Crystal & Space group & Case & Functional & Substitution energy [eV] \\
\hline
Nb3Te4 & P6_3/m, no. 176 & selenium incorporated on the tellurium sublattice (6-fold site), 1 in 16 & r²SCAN & -0.75 \\